Simulation summary

Formula & Symmetry & Method & Result \\
\hline
Mn2Ir2Al & I4/mmm & DFT (r2SCAN) & maximum local magnetic moment 3.82 μ_B; magnetization 0.00 T; abs(P(E$_F$)) 0.00 %; ferromagnetic stabilization energy relative to the lowest competing magnetic order -347 meV per magnetic atom \\
Ga$_3$SbAs$_2$ & I$\bar{4}$m2, #119 & r2SCAN+rVV10 & volumetric mass density 5.45 g/cm3; formation energy ΔE$_{cp}$ relative to the most competing phases 30 meV per atom; E$_{coh}$ per atom 3.33 eV/atom \\
Ta$_5$LaN$_4$ & Cmcm, #63 & DFT (r2SCAN) & enthalpy of formation -1.15 eV/atom \\
Tc$_2$Ti$_3$ZrSr$_6$O$_{18}$ & P2$_1$/c, #14 & r2SCAN+U & cell volume per atom 12.4 Å^3/atom \\